compound, method, remark, low-frequency dielectric constant
amorphous Hf0.76Y0.16Al0.08O1.88, r2SCAN, a learned potential made the glass, 18.475
amorphous Hf0.6Zr0.4O2, r2SCAN, a learned potential made the glass, 21.412
"amorphous AlSiOxNy (Al:Si = 78:22, O:N = 92:8)", r2SCAN, a learned potential made the glass, 7.574
"amorphous SiAlOxNy (Si:Al = 55:45, O:N = 54:46)", r2SCAN, a learned potential made the glass, 7.506
amorphous Si0.55Ca0.27Zr0.18O1.73, r2SCAN, a learned potential made the glass, 9.142
amorphous Sn0.4Zn0.28In0.27Ge0.05O1.585, r2SCAN, a learned potential made the glass, 15.362
amorphous Al0.41Hf0.2Te0.39O1.795, r2SCAN, a learned potential made the glass, 13.464
amorphous Zn0.66Ga0.34O1.17, r2SCAN, a learned potential made the glass, 11.847
amorphous As27Ge5Se68, r2SCAN, a learned potential made the glass, 9.178
amorphous Si68H18N14 at 2.015 g/cm³, r2SCAN, a learned potential made the glass, 10.785
amorphous Sn0.52Ga0.4Zn0.08O1.72, r2SCAN, a learned potential made the glass, 13.894
amorphous In0.34Sn0.29Zn0.29Zr0.08O1.54, r2SCAN, a learned potential made the glass, 17.563
amorphous Ti56Ta44 oxide, r2SCAN, a learned potential made the glass, 25.118
amorphous In68Sn23Si9 oxide, r2SCAN, a learned potential made the glass, 14.259
amorphous Al0.9La0.1O1.5, r2SCAN, a learned potential made the glass, 11.070
amorphous Al38Nb30Mg18Hf14 oxide, r2SCAN, a learned potential made the glass, 13.040